Within r2SCAN+rVV10, Sr₃Ca₃SnS₈ (R3̄m) is found to have an average volume per atom of 26 Å³ per atom.

Ti4NiRh3 (P4/mmm) was studied in DFT (r2SCAN), where its average volume per atom equals 14 Å³ per atom.

Within DFT (r2SCAN), VFe₂Al₅ (I4/mmm) is found to have a mean atoms-in-molecules (AIM) basin volume for V of 14.9 Å3, a mean atoms-in-molecules (AIM) basin volume for Fe of 16.8 Å3 and a mean atoms-in-molecules (AIM) basin volume for Al of 12.1 Å3.

Cs₃RbMg₂Br₈ (P3̄m1) was studied in hybrid DFT (HSE06), where its calculated smallest valence-to-conduction band separation at the same k-point equals 5.36 eV, its calculated band gap including spin-orbit coupling equals 5.19 eV and its calculated smallest direct gap including spin–orbit coupling (SOC) equals 5.19 eV.

Within DFT (r2SCAN), Cr₂Pd₉Bi (P4/mmm) is found to have a DOS(EF) of 0.99 per eV per atom.

Ag₄In₅Ga₂ (P1̄) was studied in DFT (r2SCAN), where its average volume per atom equals 21 Å³ per atom.

Within r2SCAN+rVV10 shifted to the HSE06 gap, C₅H₉NO₄ (Ibam) is found to have a na(589 nm) of 1.67, an index of refraction along b at a wavelength of 589 nm of 1.76 and a refractive index nc at 589 nm of 1.47.

Within DFT (r2SCAN), ZrNb₂Mn₃ (P4/mmm) is found to have a mean atoms-in-molecules (AIM) basin volume for Zr of 17.4 Å3, a mean atoms-in-molecules (AIM) basin volume for Nb of 16.4 Å3 and a mean atoms-in-molecules (AIM) basin volume for Mn of 16.5 Å3.

Fr₅NbO₄F₂ (Amm2) was studied in r2SCAN+SOC, where its hole-band spin splitting equals 4 meV, its k-linear spin-splitting coefficient of the valence band equals 0.09 eV Å, its magnitude of the conduction-band spin splitting equals 1 meV and its conduction band spin splitting parameter αc equals 0.08 eV Å.

Within DFT (r2SCAN), Sn-119 Moessbauer spectrometry of YMn₆Sn₆ (P6/mmm) is found to have a mean IS (vs. CaSnO₃ or SnO₂) of 1.93 mm/s.

Sc3ZrAl8 (R3m) was studied in DFT (r2SCAN), where its interband contribution to ε2 at 3 eV equals 14 and its interband contribution to ε2 at 5 eV equals 10.

Within DFT (r2SCAN), HfPdAl₂ (P4/mmm) is found to have a magnitude of the Pd quadrupole coupling constant of 20.7 MHz, a highest Pd NQR frequency of 6.21 MHz, a zz component of the Al electric-field-gradient tensor in its principal axis system of -1.12 ×10²¹ V/m², a (Vxx − Vyy)/Vzz at the Al site of 0.00, a magnitude of the Al quadrupole coupling constant of 3.96 MHz and a highest Al NQR frequency of 1.19 MHz.